According to r²SCAN on r²SCAN+rVV10 geometries, a surface N atom (bonded to 2 H and Si, and to Hf of the adsorbate; donating an H bond to N; 0.2 Å above the adsorbate-free surface's top heavy atom) beside the adsorbed product of the step N-Hf(NMe2)3* + N2H4 → N-Hf(NMe2)2(NHNH2)* + HNMe2 (earlier: Hf(NMe2)4 binds at N-H and loses NMe2 as HNMe2) on (0001) surface of β-Si$_3$N$_4$ with NH$_2$ and NH coverages of 6.0 and 6.0 nm⁻² (adsorption density 0.67 nm⁻²) (remark: the product may have lower forms) has a Q$_{Bader}$ of N (ground state) of -1.67 e and a final-state partial charge on N from Bader analysis, including the charge of the core hole of -1.46 e. According to r2SCAN, a boron dopant on a gallium site next to an oxygen dopant on a nitrogen site in GaN (charge +1, atom: N with 1 B at 1.53 Å and 3 Ga at 2.03 Å, 1.5 Å from the defect) has a QTAIM atomic charge of N in the ground state of -1.82 e and a change in N Bader charge relative to the perfect crystal of -0.21 e. According to r²SCAN on r²SCAN+rVV10 geometries, an N atom (bonded to 3 C, and to Mo of the surface) of intact adsorbed NMe3 on clean (110) surface of molybdenum (adsorption density 0.89 nm⁻²) has a Q$_{Bader}$ of N (ground state) of -1.13 e, a final-state partial charge on N from Bader analysis, including the charge of the core hole of -1.15 e and a ΔN$_{Bader}$ of the adsorbate (core-hole state minus ground state, overestimates charge transfer) of 0.36. According to r²SCAN on r²SCAN+rVV10 geometries, an N atom (in C4H13MoN2; bonded to 2 C and Mo; N-C 1.45 to 1.46 Å, N-Mo 1.89 Å) of the adsorbed product of the step O-Mo(NMe2)3* → O-MoH(NMe2)2* + MeN=CH2 (earlier: Mo(NMe2)4 binds at O-H and loses NMe2 as HNMe2) on α-cristobalite SiO$_2$(101) slab with single (Q3) silanols at a coverage of 4.9 nm⁻² (adsorption density 0.61 nm⁻²) (remark: not fully relaxed in its magnetic state; the product may have lower forms) has a Q$_{Bader}$ of N (ground state) of -1.18 e, a final-state partial charge on N from Bader analysis, including the charge of the core hole of -1.14 e and a ΔN$_{Bader}$ of the adsorbate (core-hole state minus ground state, overestimates charge transfer) of 0.18. According to r²SCAN on r²SCAN+rVV10 geometries, an N atom (in C6H18HfN3; bonded to 2 C and Hf) of the adsorbed product of the step Hf(NMe2)4 → Hf(NMe2)3* + NMe2* on clean (111) surface of rhodium (adsorption density 1.01 nm⁻²) (remark: the product may have lower forms) has a Q$_{Bader}$ of N (ground state) of -1.31 e. At the r²SCAN on r²SCAN+rVV10 geometries level, an N atom (bonded to 2 C and Al, and to Al of the surface) of intact adsorbed Al(NMe2)3 on amorphous Al$_2$O$_3$ with a surface OH density of 7.2 nm⁻² (adsorption density 0.90 nm⁻²) (remark: one small patch, and a learned potential made the glass; the surface is metastable, as it has a lower form; at best metastable, as a reacted form is lower; a bond of the surface opens) shows a Q$_{Bader}$ of N (ground state) of -1.50 e, a final-state partial charge on N from Bader analysis, including the charge of the core hole of -1.32 e and a ΔN$_{Bader}$ of the adsorbate (core-hole state minus ground state, overestimates charge transfer) of 0.12. At the r²SCAN on r²SCAN+rVV10 geometries level, a surface N atom (bonded to 6 Ti; 2.3 Å below the surface's top heavy atom; one of 12 alike) of TiN(111) covered by 2/3 ML O + 1/3 ML OH, both on the N sites that continue the bulk lattice (remark: an idealized termination) shows a Q$_{Bader}$ of N (ground state) of -1.80 e and a final-state partial charge on N from Bader analysis, including the charge of the core hole of -1.51 e. According to r²SCAN on r²SCAN+rVV10 geometries, a surface N atom (bonded to 2 H and Al; accepting 3 H bonds from N, donating 2 H bonds to N; level with the surface's top heavy atom; one of 9 alike) of (0001) face of AlN with three quarters of its outermost aluminum atoms bound to NH$_2$ and the remainder to NH$_3$ (remark: the slab has an unscreened polarization field) has a Q$_{Bader}$ of N (ground state) of -1.57 e, a final-state partial charge on N from Bader analysis, including the charge of the core hole of -1.40 e and a range (max − min) of N 1s shifts over like atoms in the initial-state approximation of 0.24 eV. At the r²SCAN on r²SCAN+rVV10 geometries level, an N atom (in C10H30N5Ta; bonded to 2 C and Ta, and to Ga of the surface; one of 2 alike) of reacted Ta(NMe2)5 (split into C8H24N4Ta (on Ga and O) and C2H6N (on Ga)) on InGaZnO$_4$ (amorphous, bare surface) (adsorption density 0.86 nm⁻²) (remark: one small patch, and a learned potential made the glass; other products may be lower) shows a Q$_{Bader}$ of N (ground state) of -1.26 e, a final-state partial charge on N from Bader analysis, including the charge of the core hole of -1.19 e, a ΔN$_{Bader}$ of the adsorbate (core-hole state minus ground state, overestimates charge transfer) of 0.24 and a range (max − min) of N 1s shifts over like atoms in the initial-state approximation of 0.11 eV. According to r2SCAN, an N atom (bonded to 5 Ti at 2.12 to 2.23 Å and 1 Hf at 2.16 Å; 2.9 Å from the defect's centre; in the electrode's outer plane) at an N vacancy (in the electrode's outer plane) in a stack of TiN(001)/a-HfO$_2$/TiN(001) stack (remark: one small model of the interface; the stack has a lower, rebuilt form) has a topological (Bader) charge of N in the ground state of -1.90 e. According to r2SCAN, a single N atom inserted into amorphous Ti$_{42}$Si$_8$N$_{50}$ (in one cell, at the most stable site, with nearby atoms Si 1.72, Ti 2.09, Ti 2.12, Ti 2.27, Ti 2.60 Å away) (remark: a learned potential made the glass) has a net Bader charge of the nitrogen atom of -1.93 e, an approximate volume change per added N atom of 2.9 Å3 and a maximum atomic displacement in the host (occurring for Ti) of 1.43 angstrom. At the r2SCAN level, a single N atom inserted into amorphous Ta$_2$N (in one simulation cell, at the highest saddle point of the most favorable long-range diffusion path, 1.99, 2.13 and 2.17 Å from neighboring Ta atoms) (remark: a learned potential made the glass) shows a net Bader charge of the nitrogen atom of -1.48 e, an approximate volume change per added N atom of 6.1 Å3 and a maximum atomic displacement in the host (occurring for N) of 0.52 angstrom. According to r2SCAN, an oxygen divacancy in sinoite (Si$_2$N$_2$O) (q = +2) (remark: the vacancy's electrons may be shared out unevenly) has an avg. Bader charge (4 N sites, 4.3 Å from defect center) of -2.28 e. According to r²SCAN on r²SCAN+rVV10 geometries, an N atom (in C2H6N; bonded to 2 C, and to 2 Ru of the surface) of the adsorbed product of the step SiMe3* → SiMe2* + Me* (earlier: SiMe3(NMe2) dissociates at its bond to NMe2) on bare Ru(0001) (coverage 0.99 per nm²) (remark: the product may have lower forms) has a Q$_{Bader}$ of N (ground state) of -1.09 e, a final-state partial charge on N from Bader analysis, including the charge of the core hole of -1.13 e and a ΔN$_{Bader}$ of the adsorbate (core-hole state minus ground state, overestimates charge transfer) of 0.72. At the r²SCAN on r²SCAN+rVV10 geometries level, an N atom (in H6NSi2; bonded to 2 Si, and to Zr of the surface) of reacted trisilylamine (split into SiH3 (on O) and H6NSi2 (on Zr)) on clean monoclinic ZrO$_2$(-111) surface (adsorption density 0.75 nm⁻²) (remark: other products may be lower) shows a Q$_{Bader}$ of N (ground state) of -2.15 e, a final-state partial charge on N from Bader analysis, including the charge of the core hole of -1.64 e and a ΔN$_{Bader}$ of the adsorbate (core-hole state minus ground state, overestimates charge transfer) of 0.26. At the r²SCAN on r²SCAN+rVV10 geometries level, an N atom (bonded to C and N, and to Cu of the surface) of intact adsorbed 1,2,4-triazole on clean (111) surface of copper (adsorption density 1.14 nm⁻²) shows a Q$_{Bader}$ of N (ground state) of -0.77 e, a final-state partial charge on N from Bader analysis, including the charge of the core hole of -0.82 e and a ΔN$_{Bader}$ of the adsorbate (core-hole state minus ground state, overestimates charge transfer) of 0.68.